DFT results

Calculations on Ga₃Co₂Mg₂ [C2/m] with SevenNet-l3i5 (machine-learned potential) yield an E_f of -0.24 eV atom⁻¹.

With LDA, we obtain for SnCd₂SSe₂ [P3̄m1] an E_f of -0.49 eV atom⁻¹.